Ta((CH3)3CNH)(NH) adsorbed on N-terminated ε-TaN(10-11) / rev-vdW-DF2 (remark: this method missed its lab check) / formation energy relative to Ta(s), CH4(g), NH3(g) and H2(g) -0.04 eV
H interstitial in amorphous In-Zn-O (In:Zn = 5:1), mean over 17 sites with 3 In around the hydroxyl's O, Fermi level at the conduction band minimum, against ½H2 / HSE (remark: a learned potential made the glass; not checked against measurements) / energy of formation for charge state +1 -1.23 eV
MoO(OH)Cl2 adsorbed on Mo(111) / r²SCAN+rVV10//rev-vdW-DF2 (remark: the same calculation in rev-vdW-DF2 missed its lab check; some starts fell apart, so it may be short-lived) / formation energy relative to Mo(s), HCl(g), H2O(g) and H2(g) -7.29 eV
B2 adsorbed on Si-terminated TaSi2(10-12) / optB88-vdW//rev-vdW-DF2 (remark: the same calculation in rev-vdW-DF2 missed its lab check) / ΔE_form (ref. BH3(g) and H2(g)) -1.36 eV
Al(EtCp)Cl adsorbed on Al/Ni-terminated NiAl(110) / rev-vdW-DF2 (remark: this method missed its lab check) / formation energy relative to Al(s), CH4(g), HCl(g) and H2(g) 4.22 eV
O vacancy in the vicinity of the a-InGaZnO4/a-HfO2 interface, site with 2 Ga and 1 In neighbors in amorphous InGaZnO4, 6.3 Å away from interface 1, electron chemical potential at the a-InGaZnO4 VBM, with respect to O2 molecules / r²SCAN (remark: one site in one model; not converged with the cell's size; not checked against measurements) / formation energy for a defect charge of +1 3.10 eV
substitutional C on the Si site near the SiO2/4H-SiC(1-100) interface, 2.0 Å into the 4H-SiC from interface 1, at a site bonded to 4 C, Fermi level at the VBM of 4H-SiC, against graphite and Si / r²SCAN (remark: one site in one model; not checked against measurements) / formation energy for a defect charge of +1 4.21 eV / formation energy for a defect charge of 0 4.48 eV / formation energy for a defect charge of -1 6.98 eV / formation energy for a defect charge of -2 10.13 eV
W(CO)3/W(110) / r²SCAN+rVV10//rev-vdW-DF2 (remark: the same calculation in rev-vdW-DF2 missed its lab check) / formation energy relative to W(s), CH4(g), H2O(g) and H2(g) 3.57 eV